First-principles data

DFT-HSE06 predicts that As on Al's site in wurtzite AlN in P63mc (charge -3, spin 1/2, about C1 symmetry, nucleus: Al with 4 N at 1.86 to 1.90 Å, 4.8 Å from the atom with the most spin) (remark: this charge is never the stable one; the isotropic part lacks core polarization) has an a_iso(²⁷Al) of 16.7 MHz and a ²⁷Al anisotropic hyperfine constant b (A∥ = a + 2b) of 1.43 MHz.
DD-PBE0 on HSE06 geometries gives the N-vacancy pair (N_O–Vac_O) in corundum (Al2O3) (charge 0, spin 1/2, about C1 symmetry, nucleus: Al with 5 O at 1.85 to 1.94 Å, with the most spin) (remark: the isotropic part lacks core polarization) an a_iso(²⁷Al) of 208 MHz and a ²⁷Al anisotropic hyperfine constant b (A∥ = a + 2b) of 16.3 MHz.